First-principles data

CaNiO3 in P63mc, holes by HSE06 with spin–orbit coupling => highest power factor over relaxation time (300 K) 6.4 ×10¹⁰ W/(m K² s), highest power factor over relaxation time (600 K) 29 ×10¹⁰ W/(m K² s), highest power factor over relaxation time (900 K) 49 ×10¹⁰ W/(m K² s)
Ge3As2Se6 in R-3m, hole transport by HSE06 with spin–orbit coupling => highest power factor over relaxation time (with a coefficient of at least 100 microvolt per K, 300 K) 7.7 ×10¹⁰ W/(m K² s)
La2YInO6 (lanthanum yttrium indium oxide) in P21/c, free carriers (electrons) by HSE06 with spin–orbit coupling => highest power factor over relaxation time (with a coefficient of at least 100 microvolt per K, 300 K) 2.9 ×10¹⁰ W/(m K² s)
SrCa3Hf4O12 (strontium calcium hafnium oxide) in Pm, hole transport by r2SCAN with spin–orbit coupling => highest power factor over relaxation time (600 K) 23 ×10¹⁰ W/(m K² s), highest power factor over relaxation time (900 K) 28 ×10¹⁰ W/(m K² s)
sulvanite-type Cu3VTe4 in P-43m, holes by HSE06 with spin–orbit coupling => highest power factor over relaxation time (with a coefficient of at least 100 microvolt per K, 600 K) 20 ×10¹⁰ W/(m K² s)
triclinic Ca5(AsO4)3F apatite, hole transport by r2SCAN with spin–orbit coupling (remark: The holes are so heavy that they may hop rather than move in bands, which the calculation assumes) => highest power factor over relaxation time (300 K) 4.0 ×10¹⁰ W/(m K² s), highest power factor over relaxation time (600 K) 5.2 ×10¹⁰ W/(m K² s), highest power factor over relaxation time (900 K) 5.1 ×10¹⁰ W/(m K² s)
RbSrPO4 in Pnma, hole transport by r2SCAN with spin–orbit coupling => highest power factor over relaxation time (600 K) 17 ×10¹⁰ W/(m K² s), highest power factor over relaxation time (900 K) 18 ×10¹⁰ W/(m K² s)
SrCaLaSbO6 in Pc, holes by HSE06 with spin–orbit coupling (remark: The holes are so heavy that they may hop rather than move in bands, which the calculation assumes) => highest power factor over relaxation time (900 K) 16 ×10¹⁰ W/(m K² s)
AgMgVO4 in Pnma, electrons by HSE06 with spin–orbit coupling => highest power factor over relaxation time (300 K) 6.0 ×10¹⁰ W/(m K² s), highest power factor over relaxation time (600 K) 13 ×10¹⁰ W/(m K² s)
ordered Na0.5Li1.5Si3 in Pnma, hole transport by HSE06 with spin–orbit coupling => highest power factor over relaxation time (900 K) 16 ×10¹⁰ W/(m K² s)
IrSe2 in Pnma, holes by r2SCAN with spin–orbit coupling (remark: The undoped crystal's own electrons and holes change the coefficient by 10 μV/K or more up to 10²¹ per cm³ at 300 K, up to 10²¹ at 600 K and up to 10²¹ at 900 K, and the second set's often at heavier doping and lower temperature too. Those values hang on the overlap, and on giving electrons and holes the same relaxation time. r2SCAN can close a real gap) => highest power factor over relaxation time (300 K) 4.9 ×10¹⁰ W/(m K² s), highest power factor over relaxation time (600 K) 8.9 ×10¹⁰ W/(m K² s)
ordered MgSe0.2S0.8 in I4/mmm, hole transport by HSE06 with spin–orbit coupling => highest power factor over relaxation time (with a coefficient of at least 100 microvolt per K, 300 K) 12 ×10¹⁰ W/(m K² s)
ordered Mg0.8Zn0.2Se in R3m, hole transport by r2SCAN with spin–orbit coupling => highest power factor over relaxation time (600 K) 9.4 ×10¹⁰ W/(m K² s)
WMoSe4 in P-3m1, holes by r2SCAN with spin–orbit coupling (remark: The undoped crystal's own electrons and holes change the coefficient by 10 μV/K or more up to 10¹⁸ per cm³ at 900 K, and the second set's often at heavier doping and lower temperature too. Those values hang on the gap, and on giving electrons and holes the same relaxation time. r2SCAN usually makes a gap too narrow. HSE06 gives these bands a gap of 1.31 eV) => highest power factor over relaxation time (with a coefficient of at least 100 microvolt per K, 300 K) 5.6 ×10¹⁰ W/(m K² s)
PbSb2Te4 in R-3m, free carriers (electrons) by r2SCAN with spin–orbit coupling (remark: The undoped crystal's own electrons and holes change the coefficient by 10 μV/K or more up to 10¹⁸ per cm³ at 300 K, up to 10¹⁹ at 600 K and up to 10²⁰ at 900 K, and the second set's often at heavier doping and lower temperature too. Those values, of which some even have their sign reversed, hang on the gap, and on giving electrons and holes the same relaxation time. r2SCAN can close a real gap. HSE06 gives these bands a gap of 0.12 eV) => highest power factor over relaxation time (300 K) 21 ×10¹⁰ W/(m K² s), highest power factor over relaxation time (600 K) 62 ×10¹⁰ W/(m K² s), highest power factor over relaxation time (900 K) 99 ×10¹⁰ W/(m K² s)
Mg4CdTe5 in P3m1, electrons by r2SCAN with spin–orbit coupling => highest power factor over relaxation time (300 K) 1.5 ×10¹⁰ W/(m K² s), highest power factor over relaxation time (600 K) 3.7 ×10¹⁰ W/(m K² s)